Calculated properties

rhombohedral Li2MgHgN2 in R3m, No. 160
functional: LMBJ
hole mass (harmonic mean over directions): 0.543 m_e

cubic CsLiSeO4 in F-43m, No. 216
functional: WC
remark: doubtful
hole mass (harmonic mean over directions): 2.418 m_e